{"compound": "TiWAu", "space_group": "P-3m1", "method": "DFT-HSE06", "theoretical band gap [eV]": 0.0}
{"compound": "CsLuRuH6", "space_group": "F-43m", "method": "PBEsol+SOC", "theoretical band gap [eV]": 1.7}
{"compound": "ScGe₂", "space_group": "Cmcm", "system": "uniaxial strain ∥ [001]: +2.4%", "method": "PBEsol+SOC", "density of electronic states g(E) within roughly 0.2 eV on either side of the Fermi level [states/eV per atom]": 0.400}
{"compound": "MgBeGeSiAs₄", "space_group": "I-4", "method": "DFT (LDA)", "hole eff. mass (directional harmonic avg.) [mₑ]": 0.189}